First-principles data

When Zr<sub>7</sub>C<sub>3</sub>N<sub>4</sub> (C2/m) is calculated with DFT (PBE), the a-axis lattice constant is 14.34 Å, the lattice parameter b is 3.286 Å, the c is 8.044 Å, the ρ is 6.908 g/cm3, the average distance from each atom to its closest neighbor is 2.309 Å and the conventional unit-cell parameter β is 112.1 degrees.